Crystal & Case & Theory & Remark & Initial-state O 1s binding-energy shift (relative to its element's mean in the defect-free film) [eV] & Initial-state O 1s binding-energy shift (relative to the same atom without the defect) [eV] \\
\hline
In-Ga-Zn oxide (amorphous, 2:2:1 metal atomic ratio) & O atom (bonded to 1 In and 2 Ga; to 1 In, 2 Ga and 1 Zn without the defect; 2.64 Å from the defect) at interstitial H (charge -1; as H on metal; nearest metals Ga at 1.7 Å, Zn at 1.7 Å, In at 3.0 Å, Ga at 3.0 Å and In at 3.2 Å) & r2SCAN & not checked against measurements; a learned potential made the glass; usually not the lowest form at this charge; includes a lasting rearrangement of the glass; without the cell's charged background, about 0.2 eV higher per unit of positive charge; with the core hole its sign may differ & -0.20 & -0.49 \\
In-Ga-Zn oxide (amorphous, 3:1:1 metal atomic ratio) & O atom (bonded to 2 In and 1 Ga; 2.41 Å from the defect) at interstitial H (charge -1; as a hydroxyl; nearest metals Ga at 2.3 Å, In at 2.5 Å, In at 2.5 Å, In at 2.8 Å and Ga at 2.9 Å) & r2SCAN & not checked against measurements; a learned potential made the glass; it may ionize in a larger cell; metals trap two of the electrons, and in HSE06 such forms are almost never as stable as charge +1; includes a lasting rearrangement of the glass; without the cell's charged background, about 0.2 eV higher per unit of positive charge; with the core hole its sign may differ & -0.11 & 0.00 \\
In-Ga-Zn oxide (amorphous, 3:2:1 metal atomic ratio) & O atom (bonded to 3 In; 2.67 Å from the defect) at interstitial H (charge -1; as a hydroxyl; nearest metals Zn at 2.6 Å, Ga at 2.6 Å, In at 2.8 Å, Ga at 2.9 Å and Zn at 3.3 Å) & r2SCAN & not checked against measurements; a learned potential made the glass; metals trap two of the electrons, and in HSE06 such forms are almost never as stable as charge +1; includes a lasting rearrangement of the glass; without the cell's charged background, about 0.2 eV higher per unit of positive charge; with the core hole its sign may differ & -0.51 & 0.16 \\
melt-quenched amorphous InGaZnO$_{4}$ (quench rate 3 K/ps) & O atom (bonded to 2 In and 2 Zn; 3.68 Å from the defect) at an O vacancy holding two H (charge 0; as two H on metals; the missing O was bonded to 2 In and 1 Ga; nearest metals Ga at 1.9 Å, In at 2.0 Å, In at 2.5 Å, Zn at 3.1 Å and Ga at 3.4 Å) & r2SCAN & not checked against measurements; a learned potential made the glass; with the core hole its sign may differ & -0.09 & 0.10 \\
In-Ga-Zn oxide (amorphous, 5:1:6 metal atomic ratio) & O atom (bonded to 4 In; 2.48 Å from the defect) at an O vacancy (charge +2; the missing O was bonded to 4 In; nearest metals In at 1.8 Å, In at 2.2 Å, In at 2.2 Å, In at 2.8 Å and In at 3.6 Å) & r2SCAN & not checked against measurements; a learned potential made the glass; includes a lasting rearrangement of the glass; without the cell's charged background, about 0.2 eV higher per unit of positive charge; with the core hole its sign may differ & 0.34 & 0.26 \\
In-Ga-Zn oxide (amorphous, 3:1:2 metal atomic ratio) & O atom (bonded to 4 Zn; 3.00 Å from the defect) at interstitial H (charge -1; as a hydroxyl; nearest metals Zn at 2.4 Å, Zn at 2.4 Å, Zn at 2.5 Å, In at 2.8 Å and In at 2.9 Å) & r2SCAN & not checked against measurements; a learned potential made the glass; metals trap two of the electrons, and in HSE06 such forms are almost never as stable as charge +1; without the cell's charged background, about 0.2 eV higher per unit of positive charge; with the core hole its sign may differ & 0.06 & 0.10 \\
In-Ga-Zn oxide (amorphous, 1:1:2 metal atomic ratio) & O atom (bonded to 1 Ga and 2 Zn; 2.59 Å from the defect) at interstitial H (charge -1; as H on metal; nearest metals Ga at 1.6 Å, Ga at 2.4 Å, In at 2.4 Å, Zn at 2.5 Å and Zn at 3.2 Å) & r2SCAN & not checked against measurements; a learned potential made the glass; usually not the lowest form at this charge; without the cell's charged background, about 0.2 eV higher per unit of positive charge; with the core hole its sign may differ & -0.25 & -0.22 \\
In-Ga-Zn oxide (amorphous, 2:1:1 metal atomic ratio) & O atom (bonded to 3 In and 1 Ga; 3.42 Å from the defect) at an O vacancy holding one H (charge +1; as H on metal; the missing O was bonded to 2 In and 2 Zn; nearest metals Zn at 2.0 Å, In at 2.2 Å, In at 2.2 Å, Zn at 2.5 Å and Zn at 3.5 Å) & r2SCAN & not checked against measurements; a learned potential made the glass; without the cell's charged background, about 0.2 eV higher per unit of positive charge; with the core hole its sign may differ & 0.56 & 0.14 \\
In-Ga-Zn oxide (amorphous, 1:3:2 metal atomic ratio) & O atom (bonded to 1 In and 2 Ga; 3.65 Å from the defect) at interstitial H (charge +1; as a hydroxyl; nearest metals Ga at 2.5 Å, In at 2.6 Å, Zn at 2.7 Å, Ga at 2.9 Å and Ga at 3.3 Å) & r2SCAN & not checked against measurements; a learned potential made the glass; without the cell's charged background, about 0.2 eV higher per unit of positive charge; with the core hole its sign may differ & 0.09 & 0.13 \\
amorphous In-Ga-Zn oxide (In:Ga:Zn = 1:3:6) & O atom (bonded to 1 Ga and 3 Zn; 2.54 Å from the defect) at interstitial H (charge +1; as a hydroxyl; nearest metals Ga at 2.4 Å, Zn at 2.4 Å, Zn at 2.6 Å, Ga at 3.2 Å and Zn at 3.4 Å) & r2SCAN & not checked against measurements; a learned potential made the glass; without the cell's charged background, about 0.2 eV higher per unit of positive charge; with the core hole its sign may differ & 0.15 & 0.01 \\
In-Ga-Zn oxide (amorphous, 4:2:3 metal atomic ratio) & O atom (bonded to 1 In, 1 Ga and 1 Zn; 3.55 Å from the defect) at an O vacancy (charge 0; the missing O was bonded to 2 In and 1 Ga; nearest metals Ga at 1.4 Å, In at 1.8 Å, In at 2.3 Å, Zn at 2.7 Å and Zn at 3.4 Å) & r2SCAN & not checked against measurements; a learned potential made the glass; with the core hole its sign may differ & 0.12 & -0.03 \\
a-InGaO (In:Ga = 1:1) & O atom (bonded to 2 In and 1 Ga; 3.27 Å from the defect) at interstitial H (charge +1; as a hydroxyl; nearest metals In at 2.7 Å, In at 2.7 Å, In at 2.9 Å, Ga at 2.9 Å and In at 3.0 Å) & r2SCAN & not checked against measurements; a learned potential made the glass; without the cell's charged background, about 0.2 eV higher per unit of positive charge; with the core hole its sign may differ & -0.17 & 0.18 \\
a-GaZnO (Ga:Zn = 1:2) & O atom (bonded to 4 Zn; to 1 Ga and 3 Zn without the defect; 2.36 Å from the defect) at an O vacancy holding one H (charge -1; as H on metal; the missing O was bonded to 1 Ga and 3 Zn; nearest metals Zn at 1.5 Å, Zn at 1.6 Å, Zn at 1.8 Å, Zn at 2.0 Å and Zn at 3.3 Å) & r2SCAN & not checked against measurements; a learned potential made the glass; metals trap two of the electrons, and in HSE06 such forms are almost never as stable as charge +1; without the cell's charged background, about 0.2 eV higher per unit of positive charge; with the core hole its sign may differ & -0.21 & 0.07 \\
a-GaZnO (Ga:Zn = 5:1) & O atom (bonded to 3 Ga; 2.90 Å from the defect) at an O vacancy holding two H (charge 0; as two H on metals; the missing O was bonded to 3 Ga; nearest metals Ga at 1.6 Å, Ga at 2.0 Å, Ga at 2.1 Å, Ga at 3.5 Å and Ga at 3.5 Å) & r2SCAN & not checked against measurements; a learned potential made the glass; with the core hole its sign may differ & -0.15 & -0.36 \\
amorphous In-Zn oxide (In:Zn = 1:3) & O atom (bonded to 1 In and 3 Zn; 2.95 Å from the defect) at an O vacancy holding one H (charge +1; as H on metal; the missing O was bonded to 1 In and 3 Zn; nearest metals In at 1.9 Å, Zn at 2.0 Å, Zn at 2.0 Å, Zn at 2.3 Å and Zn at 3.4 Å) & r2SCAN & not checked against measurements; a learned potential made the glass; includes a lasting rearrangement of the glass; without the cell's charged background, about 0.2 eV higher per unit of positive charge; with the core hole its sign may differ & 0.15 & 0.03 \\
In-Ga-Zn oxide (amorphous, 2:1:3 metal atomic ratio) & O atom (bonded to 2 In and 2 Zn; 2.44 Å from the defect) at an O vacancy holding one H (charge +1; as H on metal; the missing O was bonded to 2 In and 2 Zn; nearest metals In at 1.9 Å, Zn at 1.9 Å, In at 2.4 Å, Zn at 2.4 Å and Zn at 3.7 Å) & r2SCAN & not checked against measurements; a learned potential made the glass; without the cell's charged background, about 0.2 eV higher per unit of positive charge; with the core hole its sign may differ & 0.28 & 0.33 \\